According to DFT-LDA, Co at the (11-21)[1-100] symmetric tilt boundary in hexagonal close-packed Ru (solute in place of Ru, solute density per area 1.19 nm⁻²) (remark: the functionals differ on the solute's moment) has a moment on the Co solute atom of 0.00 μ_B.